First-principles data

| Formula | Symmetry | System | Method | Distance of the arsenic atom from its nominal lattice position [Å] |
|---|---|---|---|---|
| wurtzite aluminum nitride | #186 | As dopant on an Al site (As_Al), defect charge -1, spin magnetic moment 1 μB | r2SCAN | 0.38 |
| beta-silicon nitride | - | As dopant on a N site (As_N), 6h N site, q = -2, As off-site | r2SCAN | 0.96 |